First-principles data

Formula & Symmetry & Case & Functional & Remark & Result \\
\hline
HfB2 & P6/mmm & H migration by the interstitial mechanism & PBEsol on rescaled r2SCAN geometries & not checked against measurements & activation energy for migration in the (001) plane neglecting zero-point energy 0.55 eV; migration energy E$_{m}$ within the (001) plane including r2SCAN ZPE 0.51 eV \\
orthorhombic GeSe & - & substitutional Sr impurity at the Ge site & hybrid DFT (HSE06) & - & nearest-neighbor Sr-Se distance (charge state 0) 3.01 Å; Δr(Sr) from the lattice site, q = 0 0.54 Å \\
monoclinic HfO$_{2}$ & - & Ti-Ba pair (Ti$_\text{Hf}$–Ba$_\text{Hf}$), in its lowest form at each charge & hybrid DFT (HSE06) & not checked against measurements & formation energy change ΔE$_{form}$ at the VBM for defect charge -2 and a -1.5% hydrostatic change in cell volume 348 meV; formation energy change ΔE$_{form}$ at the VBM for defect charge -2 and a +1.5% hydrostatic change in cell volume -326 meV; E$_{form}$(ε$_{biax}$ = -2%) − E$_{form}$(ε$_{biax}$ = 0), (001) plane, q = -2, E$_{F}$ = E$_{V}$ 590 meV; E$_{form}$(ε$_{biax}$ = +2%) − E$_{form}$(ε$_{biax}$ = 0), (001) plane, q = -2, E$_{F}$ = E$_{V}$ -551 meV; change in defect formation energy at -1% strain under uniaxial stress along [100], charge state -2, Fermi level at the VBM 167 meV; change in defect formation energy at +1% strain under uniaxial stress along [100], charge state -2, Fermi level at the VBM -176 meV \\
a-GaZnO (Ga:Zn = 2:1) & - & Zn atom (bonded to 4 O; 2.28 Å from the defect) at interstitial H (charge +1; as a hydroxyl; nearest metals Zn at 2.3 Å, Ga at 2.4 Å, Zn at 2.8 Å, Ga at 3.0 Å and Ga at 3.1 Å) & DFT (r2SCAN) & not checked against measurements; a learned potential made the glass; without the cell's charged background, about 0.2 eV higher per unit of positive charge; with the core hole its sign may differ & Zn 1s binding energy shift without final-state effects, relative to the Zn average in the defect-free film 0.36 eV; ΔE$_{B}$(Zn 1s, initial state) with respect to the same site in the defect-free cell 0.23 eV \\
a-InGaZnO (In:Ga:Zn = 2:1:3) & - & H atom (of a hydroxyl; nearest O at 0.985 and 1.70 Å; its O has Ga at 1.89 Å (which has 5 O), Zn at 1.95 Å (4 O)) at interstitial H (charge -1; as a hydroxyl; nearest metals Zn at 2.4 Å, Zn at 2.5 Å, Ga at 2.5 Å, In at 2.8 Å and Ga at 3.0 Å) & LAK on r2SCAN geometries & such values missed their lab check, which had only other elements; a learned potential made the glass; metals trap two of the electrons, and in HSE06 such forms are almost never as stable as charge +1; includes a lasting rearrangement of the glass & C_Q(²H) 0.223 MHz; asymmetry parameter of the nuclear quadrupole interaction 0.12 \\
bilayer of a-HfO$_{2}$ on top of a-InGa$_{3}$Zn$_{2}$O$_{8}$ & - & In atom (bonded to 5 O at 2.06 to 2.32 Å and 1 N at 2.30 Å; bonded to the added N; 2.0 Å into the amorphous InGa3Zn2O8 from the interface) at an O vacancy with added N (charge +3; spin moment 2 μB; 0.1 Å into the amorphous HfO2 from the interface) in a stack & hybrid DFT (HSE06) & one small model of the interface; includes a wider rearrangement of the stack; atoms move off their sites & q$_{IAO}$(In) in the ground state 1.16 e \\
Ni & Fm-3m & step along [010] on the (100) surface, unreconstructed, one layer high, from the vicinal (501) surface with terraces 8.7 Å wide & RPBE on rescaled PBEsol geometries & such dipoles came out smaller than the few measured ones & step-induced dipole moment μ per edge repeat (μ > 0 lowers the work function) 0.175 D \\
Hf(NH2)CpCl2 adsorbed on Hf/N-terminated HfN(100) & - & - & rev-vdW-DF2 & - & adsorbate net charge from Bader charge analysis -0.86 e; ΔΦ upon adsorption (1 adsorbate per 1.03 nm²) 0.19 eV; harmonic ν$_{max}$ of the adsorbate 3456 cm-1 \\
reaction Ir(C2H4)2(acac)* → Ir(C2H4)(acac)* + C2H4* on Ir(211) precovered with 4.4 Al per nm² & - & 1.82 nm² cell, acac: acetylacetonate & RPBE//rev-vdW-DF2 & an adsorbed state may be short-lived; DFT didn't follow the whole path & activation barrier relative to the adsorbed reactant 0.66 eV \\
bare θ-TaN(0001), ending in Ta & - & surface Ta atom (bonded to 3 N and H, and to C of the adsorbate; level with the adsorbate-free surface's top heavy atom; one of 2 alike) beside reacted SiMe3Cl (split into C2H6Si (on Ta), CH3 (on Ta) and Cl (on Ta)), coverage 1.12 per nm² & PBEsol ΔSCF on r2SCAN+rVV10 geometries & its lab check passed, but had no case like this; the surface is metastable, as it has a lower form; its calibration, in a metal, may not carry over; other products may be lower & Ta 4f7/2 core-level binding energy relative to E$_{F}$ (calibrated against one experimental peak) 22.63 eV \\
joint attack of HF and H$_{3}$O⁺ on SiF$_{3}$-OGa(OH)$_{2}$(H$_{2}$O) (a cluster representing gallium silicate) that breaks the Si–O bond in water & - & 3 further explicit waters, etchant at 1 mol/L, its parts already together, associative path & r2SCAN-D4/SMD//B3LYP-D4 & this method missed its lab check; the metal has fewer neighbors than in many solids, so may react far more easily than its film; the metal may hold too few waters; forms with a further bridge, which can be much lower, were left out & Gibbs free energy barrier at 25 °C (largest rise from the reactants or any preceding minimum) 42.3 kJ mol⁻¹; log10 of the pseudo-first-order Eyring rate constant per bond in s⁻¹ at 25 °C and 1 mol/L preassociated etchant 5.4 \\
cubic Al & Fm$\bar{3}$m & Ti diffusion via vacancies, on Al's site, paired with a vacancy of Al & PBEsol on r2SCAN geometries & not checked against measurements & migration barrier in all three dimensions 1.55 eV; peak energy of the highest impurity–vacancy exchange step, measured from the most strongly bound impurity–vacancy pair 1.55 eV; solute–vacancy binding energy (positive = attractive) 0.07 eV \\